First-principles data

Calculations on the (031) surface of O5PbY2 in No. 62 with r2SCAN meta-GGA yield a valence band maximum below the vacuum level of 6.01 eV.
Calculations on the (31-1) surface of LuNa2O4Sc in No. 12 with r2SCAN+rVV10 yield a valence band maximum below the vacuum level of 4.66 eV.
Calculations on WS2 in P-62c with HSE06 hybrid DFT yield a calculated direct band gap of 2.01 eV. In experiments on WS2 (P63/mmc), the smallest direct gap is 2.0 eV (300 K, A exciton transition energy, exciton binding not added).
Calculations on Co3GeNaO8 in No. 166 with r2SCAN meta-GGA yield a V/N of 11.7 A^3/atom.